| Compound | Symmetry | Method | Remark | Formation energy [eV/atom] |
|---|---|---|---|---|
| BaP₃ | No. 12 | rVV10 | doubtful: it includes the strain energy of another functional's geometry | -0.73 |